We ran r²SCAN on La2RhIrSn4 (space group No. 38) and found that its L* (CIELAB colour) is 73, its CIELAB a* (+ red, − green) is 1, its CIELAB b* (+ yellow, − blue) is 7 and its CIE 1976 a,b chroma is 7.
When ordered W0.375Mo0.625 (space group No. 38) is calculated with r²SCAN, the L* (CIELAB colour) is 80, the CIELAB a* (+ red, − green) is 1, the CIELAB b* (+ yellow, − blue) is 0.00 and the CIE 1976 a,b chroma is 1.
When La12AgAl3 (space group No. 123) is calculated with r²SCAN, the L* (CIELAB colour) is 88, the CIELAB a* (+ red, − green) is -2, the CIELAB b* (+ yellow, − blue) is 3 and the CIE 1976 a,b chroma is 4.
We ran r²SCAN on BaRh2Si2 (space group No. 139) and found that its L* (CIELAB colour) is 71, its CIELAB a* (+ red, − green) is 6, its CIELAB b* (+ yellow, − blue) is 2 and its CIE 1976 a,b chroma is 7.
When Ba3RhCu (space group P21/m) is calculated with r²SCAN, the L* (CIELAB colour) is 76, the CIELAB a* (+ red, − green) is -3, the CIELAB b* (+ yellow, − blue) is 2 and the CIE 1976 a,b chroma is 4.
When SrNiRhSb2 (space group No. 129) is calculated with r²SCAN, the L* (CIELAB colour) is 72, the CIELAB a* (+ red, − green) is 2, the CIELAB b* (+ yellow, − blue) is 16 and the CIE 1976 a,b chroma is 16.
We ran r²SCAN on Pt3Ga2As (space group No. 63) and found that its L* (CIELAB colour) is 78, its CIELAB a* (+ red, − green) is 2, its CIELAB b* (+ yellow, − blue) is 3 and its CIE 1976 a,b chroma is 4.
When IrPt3 (space group No. 166) is calculated with r²SCAN, the L* (CIELAB colour) is 90, the CIELAB a* (+ red, − green) is 0.00, the CIELAB b* (+ yellow, − blue) is 3 and the CIE 1976 a,b chroma is 3.
When Cs3GaTe4 (space group No. 44) is calculated with r2SCAN+rVV10, the L* (CIELAB colour) is 49, the CIELAB a* (+ red, − green) is -3, the CIELAB b* (+ yellow, − blue) is 2 and the CIE 1976 a,b chroma is 4.
When U2Ru3Be (space group No. 166) is calculated with r²SCAN, the L* (CIELAB colour) is 84, the CIELAB a* (+ red, − green) is -1, the CIELAB b* (+ yellow, − blue) is 2 and the CIE 1976 a,b chroma is 3.
When La4As2PS (space group No. 10) is calculated with r2SCAN+rVV10, the L* (CIELAB colour) is 62, the CIELAB a* (+ red, − green) is 1, the CIELAB b* (+ yellow, − blue) is 1 and the CIE 1976 a,b chroma is 1.
When Ti2NbAl (space group Cmcm) is calculated with r²SCAN, the L* (CIELAB colour) is 79, the CIELAB a* (+ red, − green) is 0.00, the CIELAB b* (+ yellow, − blue) is 1 and the CIE 1976 a,b chroma is 1.